First-principles data

Q: What does GGA-PBE give for Co2PdNiGe4 (space group Pm) (+2% uniaxial strain along [010], other dimensions held)?
A: The density of states within about 0.2 eV of the Fermi energy is 0.306 states/eV per atom.

Task: estimate the GGA-PBE result for LiPtF₆ (space group R3̄).
Answer: density of states within about 0.2 eV of the Fermi energy 0.966 states/eV per atom

Q: What does DFT-LDA give for MoGeSi (space group I4mm) (-3% (001) biaxial strain)?
A: The density of states within about 0.2 eV of the Fermi energy is 0.169 states/eV per atom, the mean Fermi speed is 4.697 10⁵ m/s, the elastic strain energy is 38.74 meV per atom and the direction-averaged in-plane stress σip (positive for tension) is -15.54 GPa.

Q: What does GGA-PBE give for ZrTaN₂ (space group P3̄m1)?
A: The density of states within about 0.2 eV of the Fermi energy is 0.435 states/eV per atom, the mean Fermi speed is 4.820 10⁵ m/s, the shear modulus (VRH average) is 179.1 GPa, the isotropic Young's modulus in the Voigt–Reuss–Hill (VRH) scheme is 438.6 GPa, the elastic stiffness coefficient c11 is 486.4 GPa and the elastic stiffness coefficient c12 is 131.8 GPa.

Task: estimate the GGA-PBEsol result for B19 WIr (shear strain of +2.25% between the [001] and [010] directions).
Answer: density of states within about 0.2 eV of the Fermi energy 0.611 states/eV per atom, mean Fermi speed 5.801 10⁵ m/s, elastic strain energy 3.996 meV per atom and shear stress component 3.839 GPa

Task: estimate the GGA-PBEsol result for MgHgB₄C₄ (space group P2/m) (at the lattice parameters of MgCdB₄C₄) (remark: doubtful).
Answer: density of states within about 0.2 eV of the Fermi energy 0.084 states/eV per atom

Task: estimate the GGA-PBEsol result for Zr₂TiPtSi₄ (space group Pm) ((100) plane strained biaxially by +2%, remaining dimensions unchanged).
Answer: density of states within about 0.2 eV of the Fermi energy 0.466 states/eV per atom

Task: estimate the DFT-LDA result for Be₂YNbSi₂ (space group P3̄m1).
Answer: density of states within about 0.2 eV of the Fermi energy 0.208 states/eV per atom

Task: estimate the r²SCAN result for ZnAu₂PbSn₂ (space group R3m) (at the lattice parameters of MgAu₂PbSn₂).
Answer: density of states within about 0.2 eV of the Fermi energy 0.384 states/eV per atom

Task: estimate the WC result for heazlewoodite (trinickel disulfide) (-1.6% [112̄0] uniaxial strain).
Answer: density of states within about 0.2 eV of the Fermi energy 0.380 states/eV per atom, elastic strain energy 1.731 meV per atom and σ_uniaxial (tensile > 0) -2.641 GPa

Task: estimate the DFT-LDA result for strontium digermanide (space group P6/mmm).
Answer: density of states within about 0.2 eV of the Fermi energy 0.422 states/eV per atom and mean Fermi speed 6.955 10⁵ m/s

Task: estimate the r²SCAN result for TaNbC2 (space group P4/mmm) (on the lattice of TaNbN2).
Answer: density of states within about 0.2 eV of the Fermi energy 0.304 states/eV per atom